crystal	system	functional	remark	result
2×1-reconstructed clean Ge(001) surface at −3.0% biaxial in-plane strain	reaction Si2H6(g) → SiH3* + SiH3* (dissociative adsorption; the two halves go to the two atoms of one dimer) at whichever two nearby dimer atoms give the lowest path (bare Ge and bare Ge), 2.41 nm² cell	r²SCAN+rVV10	-	final-state Si–Ge bond length (shorter of the two bonds formed) 2.37 Å; product Si–Ge distance for the longer of the two bonds formed in the reaction 2.38 Å
a 3-atom Sn cluster on Si(111), with one CH3 on each top Si atom	lowest flat-lying form	r²SCAN+rVV10	may include a change of the surface itself	minimum Sn-Sn interatomic distance in the cluster 2.83 Å; minimum distance to surface H atoms 3.33 Å; sum of the Bader charges of the cluster atoms 0.05 e; net spin magnetization of the cluster by Hirshfeld partitioning 1.9 μ_B; adhesion energy relative to the free cluster frozen in its supported geometry (positive = bound) 0.35 eV